At the PET-OMat-S (machine-learned potential) level, TaNbRe2 [C2/m] shows an arithmetic mean of the Voigt and Reuss shear moduli of 111.1 GPa, a VRH-averaged elastic modulus E of 292.6 GPa, a polycrystalline Poisson's ratio ν (Hill average) of 0.317, an aggregate compressional wave velocity V$_{P}$ of 5.042 km/s, an isotropic aggregate V$_{S}$ of 2.610 km/s and a Debye temperature Θ$_{D}$ from the average sound velocity of 342.0 K.

At the HSE06@PBE level, PbZnI4 [P3m1] (-2.4% biaxial strain in the (0001) plane) shows a calculated bandgap of 1.9 eV.